Calculated properties

1. LiNaGeTeO₆ in R3: G0W0+BSE binding energy of the lowest direct exciton 1.218 eV, energy of the lowest bright exciton 5.232 eV, refractive index at 589 nm with excitons 1.795
2. B6P5Sb in Cm: PET-OMAD-S (machine-learned potential) elastic Debye temperature 780.9 K
3. Al₄PtNiCo₁₀ in Imm2, uniaxial [100] strain of -3%: GGA-PBEsol density of states within about 0.4 eV of the Fermi level 1.194 states/eV per atom, spin polarisation near the Fermi level -60.67 %, largest spin moment on one atom 1.358 μB, energy relative to the unstrained cell 7.583 meV/atom, uniaxial stress, positive in tension -7.418 GPa
4. CoN (cobalt mononitride) in F4̄3m, (110) in-plane biaxial strain of -2%: HSE calculated band gap 0.00 eV
5. Pt5Li in P4/mmm, on the lattice of Pt5Cu: OFR2 calculated band gap 0.00 eV
6. ZnAg₂SiSSe₃ in Cm, (001) in-plane biaxial strain of +1.2%: GGA-PBEsol (remark: doubtful) hole mass (harmonic mean over directions) 0.358 m_e
7. Hg₃PbS₂Se₂ in Pmm2, Aem2 atomic arrangement: LDA (remark: doubtful: it includes the strain energy of another functional's geometry) energy relative to the Fmm2 order 3.654 meV/atom
8. ordered Ge₁.₅Si₁.₅N₄ in R3, +3% strain along the [0001] axis, no transverse cell relaxation: TASK calculated smallest direct gap 4.160 eV